SrAgScTe3 [C2/m] / r²SCAN+rVV10 / energy above hull (E$_{hull}$): 56 meV per atom / cohesive energy E$_{c}$: 4.07 eV atom⁻¹ / crystal density: 5.82 g/cm^3 / E$_{form}$ (SOC): -1.253 eV atom⁻¹
triclinic C$_{14}$H$_{11}$N$_{3}$O$_{2}$S [#2] / r²SCAN+rVV10 shifted to the HSE06 gap / static index of refraction (electronic only): 1.87 / high-frequency relative permittivity: 3.50 / real refractive index (589 nm): 1.95 / optical anisotropy Δn in the long-wavelength limit: 0.416 / birefringence at 589 nm: 0.504 / Abbe no.: 12